Calculated properties

| compound | symmetry | case | functional | remark | result | experiment |
|---|---|---|---|---|---|---|
| hexagonal tungsten monocarbide | P-6m2, #187 | - | r2SCAN | - | min. optical phonon freq. at Γ (imag. as negative) 569.2 cm-1 | - |
| NiAlGe | F-43m | +2.4% uniaxial strain along [110], other dimensions held | rev-vdW-DF2 | - | min. optical phonon freq. at Γ (imag. as negative) 178.9 cm-1 | - |
| Rb4NbO4 | C2/m, #12 | - | MACE-MPA-0 (machine-learned potential) | - | min. optical phonon freq. at Γ (imag. as negative) -180.1 cm-1 | - |
| HgZn3Te4 | P3m1, #156 | - | PBEsol | - | min. optical phonon freq. at Γ (imag. as negative) 22.21 cm-1 | - |
| Cr2InB2 | Cmmm, #65 | +4.5% uniaxial strain along [010] | SevenNet-l3i5 (machine-learned potential) | - | min. optical phonon freq. at Γ (imag. as negative) 59.06 cm-1 | - |
| Zn2SSe | P-4m2, #115 | at 3 GPa | PBEsol | doubtful: the pseudopotential, basis or grid may have caused an error | min. optical phonon freq. at Γ (imag. as negative) 51.34 cm-1 | - |
| antiperovskite Sr3SnO | Pm-3m | +2.4% biaxial strain in the (001) plane | r2SCAN | - | min. optical phonon freq. at Γ (imag. as negative) 75.96 cm-1 | - |
| Sn2Si3C4Ge | I-4m2 | - | r2SCAN | - | min. optical phonon freq. at Γ (imag. as negative) 97.61 cm-1 | - |
| CsNO2 | Cm | - | LDA | - | min. optical phonon freq. at Γ (imag. as negative) 57.17 cm-1 | - |
| Zr2PdN | R3m, #160 | - | PET-OMAD-S (machine-learned potential) | - | min. optical phonon freq. at Γ (imag. as negative) 92.38 cm-1 | - |
| Zr4W | I4/m, #87 | on the lattice of Ta4W | PET-OMat-S (machine-learned potential) | - | min. optical phonon freq. at Γ (imag. as negative) 114.3 cm-1 | - |
| chalcopyrite silver aluminium diselenide | - | at 1.5 GPa | r2SCAN | - | min. optical phonon freq. at Γ (imag. as negative) 22.18 cm-1; mean electronic dielectric constant ε_∞ 6.125; n_∞ (orientational average) 2.475 | AgAlSe2 (chalcopyrite, I-42d) at ambient pressure: refractive index 2.47 |
| CsRb2AsF6 | R3, #146 | - | SevenNet-0 (machine-learned potential) | - | min. optical phonon freq. at Γ (imag. as negative) 50.14 cm-1 | - |
| GaAl2P3 | Imm2, #44 | - | r2SCAN | - | min. optical phonon freq. at Γ (imag. as negative) 130.7 cm-1; average lattice thermal conductivity at room temperature 45.93 W/m·K; directionally averaged lattice thermal conductivity at room temperature without isotope scattering 47.16 W/m·K | - |
| hafnium diantimonide (HfSb2) | I4/mcm, #140 | - | PBEsol | - | min. optical phonon freq. at Γ (imag. as negative) 56.88 cm-1 | - |
| GaAlPBi | Pmm2 | - | PBEsol | - | min. optical phonon freq. at Γ (imag. as negative) 54.26 cm-1; average lattice thermal conductivity at room temperature 11.39 W/m·K; directionally averaged lattice thermal conductivity at room temperature without isotope scattering 11.45 W/m·K | - |
| PbSbTe3 | P21/m, #11 | - | LDA | - | min. optical phonon freq. at Γ (imag. as negative) 33.10 cm-1 | - |
| Cs2Na2HgP2 | R-3m | - | PBEsol | - | min. optical phonon freq. at Γ (imag. as negative) 38.43 cm-1 | - |
| FeSnF6 | R-3, #148 | - | r2SCAN | - | min. optical phonon freq. at Γ (imag. as negative) -609.1 cm-1 | - |
| MgCd2Zn2S5 | Imm2, #44 | -0.5% biaxial strain in the (001) plane | PBEsol | - | min. optical phonon freq. at Γ (imag. as negative) 42.31 cm-1 | - |
| ScRhCu4 | F-43m | - | PBEsol | - | min. optical phonon freq. at Γ (imag. as negative) 105.2 cm-1; e-ph coupling constant 0.283; electronic MFP λ_e (T = 300 K) 5.820 nm | - |
| MgPt5 | Cmmm | +1.5% uniaxial strain along [100], other dimensions held | PBEsol | - | min. optical phonon freq. at Γ (imag. as negative) 90.68 cm-1 | - |
| Ba5Au2O8 | I4/mmm, #139 | - | PBEsol | - | min. optical phonon freq. at Γ (imag. as negative) 60.12 cm-1 | - |
| TlLaSTe | R3m, #160 | - | PBEsol | - | min. optical phonon freq. at Γ (imag. as negative) 46.38 cm-1; average lattice thermal conductivity at room temperature 1.014 W/m·K; κ_L (⊥ c, 300 K) 1.135 W/m·K; lattice thermal conductivity parallel to c (300 K) 0.773 W/m·K; directionally averaged lattice thermal conductivity at room temperature without isotope scattering 1.018 W/m·K | - |